Calculated properties

Task: estimate the r²SCAN result for monoclinic CuGaO(PO4) (space group C2/m, #12).
Answer: magnetic moment 0.00 μB/atom

Task: estimate the optB86b-vdW result for triclinic AuPS4 (space group P-1, #2).
Answer: magnetic moment 0.00 μB/atom